Within DFT-PBEsol, Zn2RbBO3Br2 [R32] is found to have an elastic constant C13 of 19.97 GPa, an elastic constant C33 of 29.83 GPa, an elastic constant C44 of 6.57 GPa, a Poisson's ratio (Hill average) of 0.328, a longitudinal speed of sound in a polycrystal of 3.838 km/s and a transverse speed of sound in a polycrystal of 1.942 km/s.

Zn2RhGd3 [P4/mmm] was studied in DFT-PBEsol, where its elastic constant C13 equals 58.44 GPa, its elastic constant C33 equals 93.46 GPa, its elastic constant C44 equals 31.76 GPa, its largest spin moment on one atom equals 7.197 μB, its Poisson's ratio (Hill average) equals 0.320 and its longitudinal speed of sound in a polycrystal equals 3.551 km/s.

Within DFT-PBEsol, GaTiZr2 [P4/mmm] is found to have an elastic constant C13 of 90.86 GPa, an elastic constant C33 of 167.4 GPa, an elastic constant C44 of 88.99 GPa, a Drude plasma energy (mean over directions) of 3.906 eV, a Drude plasma energy (in the basal plane) of 4.031 eV and a Drude plasma energy (along c) of 3.645 eV.

Within DFT-HSE06, AlHfZn [I4mm] is found to have an elastic constant C13 of 76.09 GPa, an elastic constant C33 of 114.5 GPa, an elastic constant C44 of 79.68 GPa, a Poisson's ratio (Hill average) of 0.293, a longitudinal speed of sound in a polycrystal of 4.313 km/s and a transverse speed of sound in a polycrystal of 2.332 km/s.

ordered AlP0.2Sb0.8 [I-4] was studied in DFT-PBEsol, where its elastic constant C13 equals 44.76 GPa, its elastic constant C33 equals 88.22 GPa, its elastic constant C44 equals 40.19 GPa, its Poisson's ratio (Hill average) equals 0.275, its Vickers hardness (empirical estimate) equals 4.736 GPa and its longitudinal speed of sound in a polycrystal equals 5.039 km/s.

Within DFT (LDA), ordered Cd0.6Zn0.4Se0.2Te0.8 [I-4m2] is found to have an elastic constant C13 of 50.57 GPa, an elastic constant C33 of 70.25 GPa, an elastic constant C44 of 20.95 GPa, a Poisson's ratio (Hill average) of 0.369, a longitudinal speed of sound in a polycrystal of 3.622 km/s and a transverse speed of sound in a polycrystal of 1.651 km/s.

ordered Mg0.4Zn0.6Se0.8Te0.2 [R3m] was studied in DFT-PBEsol, where its elastic constant C13 equals 33.43 GPa, its elastic constant C33 equals 98.62 GPa, its elastic constant C44 equals 11.95 GPa, its Poisson's ratio (Hill average) equals 0.346, its longitudinal speed of sound in a polycrystal equals 4.104 km/s and its transverse speed of sound in a polycrystal equals 1.994 km/s.

AuGeP [R3m] was studied in DFT-PBEsol, where its elastic constant C13 equals 41.63 GPa, its elastic constant C33 equals 345.8 GPa, its elastic constant C44 equals 14.31 GPa, its Poisson's ratio (Hill average) equals 0.302, its longitudinal speed of sound in a polycrystal equals 3.947 km/s and its transverse speed of sound in a polycrystal equals 2.101 km/s.

AlCd2AuSe4 [I-42m] was studied in N12, where its elastic constant C13 equals 47.95 GPa, its elastic constant C33 equals 69.07 GPa, its elastic constant C44 equals 22.51 GPa, its Poisson's ratio (Hill average) equals 0.363, its longitudinal speed of sound in a polycrystal equals 3.582 km/s and its transverse speed of sound in a polycrystal equals 1.662 km/s.

Within HSE06+D3(BJ), Sr2GeI6 [R-3m] is found to have an elastic constant C13 of 10.36 GPa, an elastic constant C33 of 24.13 GPa, an elastic constant C44 of 7.92 GPa and a Poisson's ratio (Hill average) of 0.276.

Within DFT-PBEsol, CdSbAs [P3m1] is found to have an elastic constant C13 of 43.36 GPa, an elastic constant C33 of 77.42 GPa, an elastic constant C44 of 32.29 GPa, a Poisson's ratio (Hill average) of 0.310, a longitudinal speed of sound in a polycrystal of 3.471 km/s and a transverse speed of sound in a polycrystal of 1.822 km/s.

GaSc2 [I4/mmm] was studied in DFT-HSE06, where its elastic constant C13 equals 60.12 GPa, its elastic constant C33 equals 110.4 GPa, its elastic constant C44 equals 72.12 GPa, its Poisson's ratio (Hill average) equals 0.234, its longitudinal speed of sound in a polycrystal equals 5.647 km/s and its transverse speed of sound in a polycrystal equals 3.328 km/s.